DFT results

Task: estimate the MACE-MPA-0 (machine-learned potential) result for PtIrNi2Al4 (No. 25).
Answer: G_VRH 52.16 GPa, Young's modulus (Voigt–Reuss–Hill average) 143.6 GPa, Voigt-Reuss-Hill Poisson ratio ν_VRH 0.377, longitudinal wave velocity of the polycrystalline aggregate 5.220 km/s, S-wave velocity of the polycrystalline material 2.323 km/s and Debye temperature from elastic constants 330.6 K

Q: What does DFT-PBEsol give for Ba3MgN2O (No. 123)?
A: The G_VRH is 25.93 GPa, the Young's modulus (Voigt–Reuss–Hill average) is 67.99 GPa, the second-order elastic constant C11 is 91.38 GPa, the second-order elastic constant C12 is 31.07 GPa, the second-order elastic constant C13 is 46.58 GPa and the second-order elastic constant C33 is 118.7 GPa.

Task: estimate the optPBE-vdW result for LiSc2TaO6 (No. 146).
Answer: G_VRH 61.90 GPa, Young's modulus (Voigt–Reuss–Hill average) 156.6 GPa, second-order elastic constant C11 233.5 GPa, second-order elastic constant C12 99.77 GPa and second-order elastic constant C13 49.48 GPa

Q: What does DFT-PBEsol give for Zr2TaNb5S12 (No. 1)?
A: The G_VRH is 43.86 GPa, the Young's modulus (Voigt–Reuss–Hill average) is 107.6 GPa, the Voigt-Reuss-Hill Poisson ratio ν_VRH is 0.227, the longitudinal wave velocity of the polycrystalline aggregate is 5.021 km/s and the S-wave velocity of the polycrystalline material is 2.983 km/s.

Q: What does MACE-MPA-0 (machine-learned potential) give for RbLuIn2I6 (No. 146)?
A: The G_VRH is 2.16 GPa, the Young's modulus (Voigt–Reuss–Hill average) is 5.95 GPa, the second-order elastic constant C11 is 13.36 GPa, the second-order elastic constant C12 is 10.25 GPa, the second-order elastic constant C13 is 5.65 GPa and the second-order elastic constant C33 is 7.74 GPa.

Q: What does PET-MAD-S 1.6+D3(BJ) (machine-learned potential) give for RbRhO2 (R-3m)?
A: The G_VRH is 72.10 GPa, the Young's modulus (Voigt–Reuss–Hill average) is 183.2 GPa, the second-order elastic constant C11 is 266.8 GPa, the second-order elastic constant C12 is 85.27 GPa, the second-order elastic constant C13 is 74.21 GPa and the second-order elastic constant C33 is 208.2 GPa.

Task: estimate the rVV10 result for CaMgVI6 (P312).
Answer: G_VRH 9.10 GPa, Young's modulus (Voigt–Reuss–Hill average) 23.54 GPa, maximum phonon frequency at Γ (simulation cell) 217.3 cm⁻¹, maximum atom-resolved spin moment 2.728 Bohr magnetons, ΔH_mix relative to Mg2VI6 (P-31m) and Ca2VI6 (P-31m) 3.932 meV per atom and Voigt-Reuss-Hill Poisson ratio ν_VRH 0.294

Q: What does DFT-PBEsol give for CdGeTeO6 (P312)?
A: The G_VRH is 55.14 GPa, the Young's modulus (Voigt–Reuss–Hill average) is 145.0 GPa, the second-order elastic constant C11 is 284.5 GPa, the second-order elastic constant C12 is 136.0 GPa and the second-order elastic constant C13 is 70.99 GPa.

Task: estimate the PET-OMat-S (machine-learned potential) result for ScAlSi (No. 63).
Answer: G_VRH 65.84 GPa, Young's modulus (Voigt–Reuss–Hill average) 160.5 GPa, Voigt-Reuss-Hill Poisson ratio ν_VRH 0.218, longitudinal wave velocity of the polycrystalline aggregate 7.577 km/s, S-wave velocity of the polycrystalline material 4.548 km/s and Debye temperature from elastic constants 578.1 K

Task: estimate the PET-OMAD-S (machine-learned potential) result for RbZnScBr6 (No. 149).
Answer: G_VRH 7.38 GPa, Young's modulus (Voigt–Reuss–Hill average) 19.11 GPa, second-order elastic constant C11 33.57 GPa, second-order elastic constant C12 15.03 GPa, second-order elastic constant C13 6.56 GPa and second-order elastic constant C33 22.42 GPa

Task: estimate the PET-OMAD-S (machine-learned potential) result for SrBa3S4 (P4/mmm).
Answer: G_VRH 25.29 GPa, Young's modulus (Voigt–Reuss–Hill average) 63.71 GPa, second-order elastic constant C11 76.10 GPa, second-order elastic constant C12 41.46 GPa, second-order elastic constant C13 15.18 GPa and second-order elastic constant C33 102.1 GPa

Task: estimate the SevenNet-l3i5 (machine-learned potential) result for LaYCN2O2 (No. 156).
Answer: G_VRH 28.56 GPa, Young's modulus (Voigt–Reuss–Hill average) 78.84 GPa, second-order elastic constant C11 153.9 GPa, second-order elastic constant C12 77.99 GPa, second-order elastic constant C13 82.97 GPa and second-order elastic constant C33 199.4 GPa

Q: What does DFT-r2SCAN give for Mg2SeTe (I-42d)?
A: The G_VRH is 15.76 GPa, the Young's modulus (Voigt–Reuss–Hill average) is 42.20 GPa, the second-order elastic constant C11 is 55.88 GPa, the second-order elastic constant C12 is 37.61 GPa and the second-order elastic constant C13 is 37.64 GPa.

Task: estimate the PET-MAD-S 1.6 (machine-learned potential) result for PbZn5S4Te2 (No. 8).
Answer: G_VRH 17.82 GPa, Young's modulus (Voigt–Reuss–Hill average) 47.56 GPa, Voigt-Reuss-Hill Poisson ratio ν_VRH 0.335, longitudinal wave velocity of the polycrystalline aggregate 3.710 km/s, S-wave velocity of the polycrystalline material 1.849 km/s and Debye temperature from elastic constants 213.1 K

Q: What does SevenNet-l3i5 (machine-learned potential) give for Li2BaSrSb2 (No. 115) (remark: doubtful: the cell is unstable against strain in DFT)?
A: The G_VRH is 4.91 GPa, the Young's modulus (Voigt–Reuss–Hill average) is 13.94 GPa, the second-order elastic constant C11 is 36.56 GPa, the second-order elastic constant C12 is 29.38 GPa, the second-order elastic constant C13 is 21.29 GPa and the second-order elastic constant C33 is 44.14 GPa.

Task: estimate the SevenNet-l3i5 (machine-learned potential) result for Zr3Ti3MnCo2Pd3 (No. 35).
Answer: G_VRH 24.98 GPa, Young's modulus (Voigt–Reuss–Hill average) 70.77 GPa, maximum phonon frequency at Γ (simulation cell) 233.1 cm⁻¹, ΔH_mix relative to ZrTiCoPd (P4mm) and ZrTiMnPd (P4mm) -8.446 meV per atom, Voigt-Reuss-Hill Poisson ratio ν_VRH 0.417 and longitudinal wave velocity of the polycrystalline aggregate 4.739 km/s